With r²SCAN+rVV10, we obtain for CH at an selenium site in freestanding monolayer 2H-WSe2 (remark: a shallow level, mostly set by the cell's size; depends on the cell's size; such values missed their lab check) a (0/-) CTL above the VBM of 0.43 eV, a (0/-) CTL below the CBM of 1.27 eV and a position of the 0/-1 defect transition level relative to E_vac of -4.91 eV. With r²SCAN+rVV10, we obtain for Mg+Nb co-substituted rocksalt GaN (cation-site fractions: 8.33% Mg, 4.17% Nb) (fully relaxed, single Ga42Mg4Nb2N48 SQS) an average QTAIM atomic charge of Ga of 1.75 e, an average QTAIM atomic charge of Nb of 2.50 e, an average QTAIM atomic charge of Mg of 1.72 e and an average QTAIM atomic charge of N of -1.78 e. Calculations on the Br⁻ + GeBr2⁺ ion-pair channel of gas-phase GeBr3 under electron impact with r²SCAN-D4//ωB97X-D3(BJ) (remark: not checked against measurements) yield a thermochemical threshold Eth(0 K) of 7.88 eV. Calculations on one impact of a neutral 14.3 eV Xe atom on pristine Pt(111) (incident angle 45° (0° = normal), undeflected path 0.97 Å from one Pt and 1.34 Å from a second, both in the top layer, sample at 0 K, depths referenced to the topmost host atom, negative outward) with r²SCAN molecular dynamics (remark: one trajectory, not a mean) yield a kinetic energy (KE) of the bombarding particle after 1.3 fs of 14.36 eV, a kinetic energy (KE) of the bombarding particle after 16.5 fs of 14.40 eV, a kinetic energy (KE) of the bombarding particle after 30.6 fs of 14.42 eV, a kinetic energy (KE) of the bombarding particle after 44.7 fs of 14.32 eV, a kinetic energy (KE) of the bombarding particle after 59 fs of 13.70 eV and a kinetic energy (KE) of the bombarding particle after 73.8 fs of 12.11 eV. Calculations on Si in Fd-3m (in tension along [221], other stresses relaxed) with r2SCAN yield a bond length d of the most stretched Si–Si pair at a tensile strain of 12.5% of 2.554 angstrom, a bond length d of the most stretched Si–Si pair at a tensile strain of 15% of 2.599 angstrom, a bond length d of the most stretched Si–Si pair at a tensile strain of 17.5% of 2.645 angstrom, a bond length d of the most stretched Si–Si pair at a tensile strain of 20% of 2.696 angstrom, a bond length d of the most stretched Si–Si pair at a tensile strain of 22.5% of 2.740 angstrom and a bond length d of the most stretched Si–Si pair at a tensile strain of 25% of 2.802 angstrom. Calculations on the CH3CCH + O → CH2CCH + OH reaction with all species adsorbed on Mo(110) with r²SCAN+rVV10//rev-vdW-DF2 (remark: not checked against measurements) yield a reaction energy E_rxn, non-interacting separate adsorbates of 1.27 eV. With scalar-relativistic CCSD(T), we obtain for an isolated Ar⁰–V⁰ atom pair (lowest electronic state found, unrestricted calculation) (remark: unlike r2SCAN's) a Nα − Nβ at R = 1.8 Å of 3, a Nα − Nβ at R = 2 Å of 3, a Nα − Nβ at R = 2.2 Å of 3, a Nα − Nβ at R = 2.4 Å of 3, a Nα − Nβ at R = 2.6 Å of 3 and a Nα − Nβ at R = 2.8 Å of 3. With PBEsol, we obtain for polar o-HfO2 with 6.25% of the cations replaced by Ce (film orientation (111), biaxial strain -3%, alloy model: one Hf30Ce2O64 SQS, domain state: single, tensor axes: 1 = long axis, 3 = P direction from the fluorite reference) (remark: not checked against measurements) an elastic stiffness C11 of 433 GPa, an elastic stiffness C22 of 412 GPa, an elastic stiffness C33 of 390 GPa, an elastic stiffness C23 of 149 GPa, an elastic stiffness C13 of 152 GPa and an elastic stiffness C12 of 189 GPa. Calculations on vacancy-mediated migration of tungsten in NiAl in Pm-3m, no. 221 (substitutional on the Al site, paired with V_Al) with optB86b-vdW on r²SCAN geometries (remark: the same calculation in r2SCAN missed its lab check) yield an extrinsic diffusion activation energy (fixed vacancy concentration) of 2.17 eV. Calculations on the gas-phase silylation WOCl4 + SiH2Cl2 → WO(SiHCl2)Cl3 + HCl with transition-state theory with Eckart tunneling on PW6B95-D3(BJ)//ωB97X-D3(BJ) (ωB97X-V for some structures) (remark: not checked against measurements) yield a log10(k∞/cm³ molecule⁻¹ s⁻¹) at 100 °C of -33.3, a log10(k∞/cm³ molecule⁻¹ s⁻¹) at 200 °C of -29.4, a log10(k∞/cm³ molecule⁻¹ s⁻¹) at 300 °C of -26.7 and a log10(k∞/cm³ molecule⁻¹ s⁻¹) at 400 °C of -24.8. Calculations on the (V_Sn–V_O) defect complex in rutile SnO2 (charge -1, spin 1/2, about C1 symmetry, nucleus: Sn with 6 O at 2.02 to 2.08 Å, 2.07 Å from the atom with the most spin) with HSE06 yield a Voronoi atomic spin population ρ of -0.007 electrons, a l = 0 projected spin population in the atom's PAW sphere of -0.005 electrons, a p-orbital spin population in the atom's PAW sphere of -0.008 electrons, a Nd↑ − Nd↓ in the atom's PAW sphere of -0.001 electrons and a f-orbital spin population in the atom's PAW sphere of 0.003 electrons. With HSE06, we obtain for a Si dangling bond (backed by three Si) near the interface of La-doped HfO2/SiO2 on Si(001) (0.7 Å into the Si from interface 1, the upper (001) face of Si against SiO2, Fermi level at the VBM of Si, against H2 molecules) (remark: one site in one model; not checked against measurements) an E^f (q = +1), H-passivated site as reference of 1.05 eV, an E^f (q = 0), H-passivated site as reference of 1.07 eV and an E^f (q = -1), H-passivated site as reference of 1.95 eV.